Calculated properties

| Compound | Space group | Case | Functional | Result |
|---|---|---|---|---|
| LaAlO3 | Imma, #74 | at 8 GPa | PBEsol | largest Al–ligand distance in the first coordination shell 1.873 angstrom; (V − V_0)/V_0 -3.687 % |
| ordered In0.5Ga0.25Al0.25Sb | Fmm2, #42 | - | PBE | largest Al–ligand distance in the first coordination shell 2.724 angstrom |
| La2YAl3O9 | Cmmm, #65 | +0.8% biaxial strain in the (001) plane | PBE | largest Al–ligand distance in the first coordination shell 1.926 angstrom; lattice strain Δd/d_0 of the (001) planes -0.573 % |
| Mo12Pt2AgAl | P2/m, #10 | -1% biaxial strain in the (010) plane | PBE | largest Al–ligand distance in the first coordination shell 2.800 angstrom; lattice strain Δd/d_0 of the (010) planes 0.631 % |
| ordered Ta0.5Nb0.5Al3 | C2/m, #12 | +1.2% biaxial strain in the (001) plane | PBEsol | largest Al–ligand distance in the first coordination shell 2.899 angstrom; lattice strain Δd/d_0 of the (001) planes -0.665 % |
| Be5Fe2Al4 | C2/m, #12 | +2.4% biaxial strain in the (001) plane | PBE | largest Al–ligand distance in the first coordination shell 3.010 angstrom; lattice strain Δd/d_0 of the (001) planes -1.056 % |
| CoNiAl2 | Cmmm | - | PBEsol | largest Al–ligand distance in the first coordination shell 2.906 angstrom |
| ordered In0.4Ga0.4Al0.2Sb | Imm2, #44 | -1.5% biaxial strain in the (001) plane | PBE | largest Al–ligand distance in the first coordination shell 2.695 angstrom; lattice strain Δd/d_0 of the (001) planes 1.402 % |
| CdAl2Se2Te2 | C2, #5 | +1.5% biaxial strain in the (001) plane | PBEsol | largest Al–ligand distance in the first coordination shell 2.633 angstrom; lattice strain Δd/d_0 of the (001) planes -0.988 % |
| In2AlP2As | Cm, #8 | -2% uniaxial strain along [010] | PBEsol | largest Al–ligand distance in the first coordination shell 2.452 angstrom; average Poisson strain 0.554 % |
| ordered Al0.5In1.5NAs | Pm, #6 | -2.25% uniaxial strain along [100] | PBEsol | largest Al–ligand distance in the first coordination shell 2.019 angstrom; average Poisson strain 0.785 % |
| AlB2N3 | Fmm2, #42 | at 1 GPa | r²SCAN+rVV10 | largest Al–ligand distance in the first coordination shell 1.791 angstrom; (V − V_0)/V_0 -2.419 % |
| Y2Al3BN6 | Cm, #8 | at 6 GPa | PBE | largest Al–ligand distance in the first coordination shell 1.997 angstrom; (V − V_0)/V_0 -4.671 % |
| In2GaAlN4 | Pm | -1% uniaxial strain along [010] | r²SCAN | largest Al–ligand distance in the first coordination shell 1.974 angstrom; average Poisson strain 0.266 % |
| Ga3Al3Sb3Bi2As | Cm | at 3 GPa | PBE | largest Al–ligand distance in the first coordination shell 2.720 angstrom; (V − V_0)/V_0 -5.752 % |
| ordered Ga0.75Al0.25N | Cm, #8 | +2% biaxial strain in the (001) plane | PBE | largest Al–ligand distance in the first coordination shell 1.944 angstrom; lattice strain Δd/d_0 of the (001) planes -1.395 % |
| AlBN2 | Cm | -1% biaxial strain in the (001) plane | PBE | largest Al–ligand distance in the first coordination shell 2.107 angstrom; lattice strain Δd/d_0 of the (001) planes 0.290 % |
| ordered Ga0.2Al0.8Sb | Imm2, #44 | - | PBEsol | largest Al–ligand distance in the first coordination shell 2.671 angstrom |
| Cu2InAlO4 | P2/m | +1.5% uniaxial strain along [010] | PBEsol | largest Al–ligand distance in the first coordination shell 1.994 angstrom; average Poisson strain -0.318 % |
| AuAl2Bi2 | C2/c | +0.5% uniaxial strain along [001] | PBEsol | largest Al–ligand distance in the first coordination shell 2.600 angstrom; average Poisson strain -0.159 % |
| Ni2AlAs | Pmc21, #26 | -3% biaxial strain in the (010) plane | PBE | largest Al–ligand distance in the first coordination shell 2.530 angstrom; lattice strain Δd/d_0 of the (010) planes 4.252 % |
| Ga4AlAs5 | Cm | -2% uniaxial strain along [010] | PBE | largest Al–ligand distance in the first coordination shell 2.483 angstrom; average Poisson strain 0.451 % |
| Nb4AlN5 | C2/m | -1% biaxial strain in the (100) plane | r²SCAN | largest Al–ligand distance in the first coordination shell 2.088 angstrom; lattice strain Δd/d_0 of the (100) planes 1.167 % |
| InGaAl2As3Sb | P21 | at 4.5 GPa | PBEsol | largest Al–ligand distance in the first coordination shell 2.580 angstrom; (V − V_0)/V_0 -6.029 % |
| RuPtCu2Al8 | C222, #21 | - | r²SCAN | largest Al–ligand distance in the first coordination shell 3.240 angstrom |
| theta-Al2O3 | C2/m | +0.5% uniaxial strain along [010] | PBE | largest Al–ligand distance in the first coordination shell 2.029 angstrom; average Poisson strain -0.113 % |
| NiAlF5 | C2/m, #12 | -0.8% biaxial strain in the (001) plane | PBEsol | largest Al–ligand distance in the first coordination shell 1.836 angstrom; lattice strain Δd/d_0 of the (001) planes 0.168 % |
| In4Ga3AlN8 | Pm | -2% biaxial strain in the (001) plane | PBE | largest Al–ligand distance in the first coordination shell 1.939 angstrom; lattice strain Δd/d_0 of the (001) planes 1.650 % |
| ordered In0.5Al0.5As0.5Sb0.5 | Pmm2, #25 | +1% biaxial strain in the (001) plane | PBE | largest Al–ligand distance in the first coordination shell 2.682 angstrom; lattice strain Δd/d_0 of the (001) planes -1.015 % |
| ordered Sc0.75Al0.25N | P21/m, #11 | -2.4% biaxial strain in the (001) plane | r²SCAN | largest Al–ligand distance in the first coordination shell 2.149 angstrom; lattice strain Δd/d_0 of the (001) planes 0.940 % |
| ordered AlAs0.25Sb0.75 | Cmmm, #65 | at 6 GPa | r²SCAN | largest Al–ligand distance in the first coordination shell 3.358 angstrom; (V − V_0)/V_0 -7.632 % |
| β-Ca3Al2N4 | - | -1% uniaxial strain along [001] | PBE | largest Al–ligand distance in the first coordination shell 1.984 angstrom; average Poisson strain 0.254 % |